Computed values

O at the Σ11 (113)[1-10] symmetric tilt grain boundary in fcc Au (most stable site, one solute atom per 0.71 nm²) was studied in r2SCAN, where its d_min(O-Au) at the O solute equals 2.18 Å, its net Bader charge of the O solute equals -0.89 e and its volume of the Voronoi polyhedron around the O solute equals 13.7 Å³.